HSE06-D3(BJ)//r²SCAN+rVV10 predicts that the reaction Zr(OCH3)3* + F* → Zr vacancy + ZrF(OCH3)3(g) at a top Zr atom (originally bonded to 6 F; already out on the surface, 6.4 Å from its lattice site) on fluorine-terminated m-ZrO2(-111) with a F surface density of 18.0 nm⁻² (rebuilt surface, 1.33 nm² simulation cell) (remark: not checked against measurements; includes a rearrangement of the surface; the surface has many rebuilt forms, and lower ones may exist; the surface is metastable, as it has a lower form) has a ΔE_des of the etch product of 3.23 eV.